Computed values

crystal  symmetry  case  theory  result
K$_4$ZnF$_6$  R$\bar{3}$c, rhombohedral  -  HSE  calculated direct band gap 7.39 eV
La$_4$Cu$_3$O$_4$S$_4$  I$\bar{4}$2m, tetragonal  (001) face  r²SCAN  surface energy per unit area 0.85 J m⁻²
SrAlGeF  P3m1, trigonal  temperature: 300, grain: 20  Boltzmann equation in the hybrid HSE06  average κ$_L$ at 300 K (HSE06, BTE) 3.79 W/(m K); HSE06 Boltzmann-transport lattice thermal conductivity κ$_l$ along the poorest-conducting direction at 300 K 3.41 W/(m K); max/min LTC anisotropy at 300 K (DFT-HSE06 + BTE) 1.17; mean relative phonon linewidth at 300 K (BTE, HSE06) 3.17 %; relative coherence contribution to the lattice thermal conductivity at 300 K (BTE, HSE06) 2.88 %; κ$_l$,avg (HSE06, T = 300 K, grain size 20 nm) 1.78 W/(m K)
Te$_2$O$_3$F$_2$  P$\bar{1}$, triclinic  -  HSE  calculated direct band gap 4.82 eV
Pd2Au3In3  P-62m  -  r²SCAN+rVV10  calculated band-gap energy 0.00 eV
La$_{12}$Ni$_6$Zn  Im$\bar{3}$, cubic  -  linear response in r²SCAN  electron-phonon coupling parameter λ$_{el}$-ph 1.11
Ca$_2$Ga$_2$SiO$_6$(OH)$_2$  I$\bar{4}$2m, tetragonal  (112) face  r²SCAN+rVV10  surface energy per unit area 1.40 J m⁻²
Y$_3$NiZn$_3$Ge$_2$  P$\bar{6}$2m, hexagonal  (10$\bar{1}$0) face, spin-restricted  r²SCAN  surface energy per unit area 1.38 J m⁻²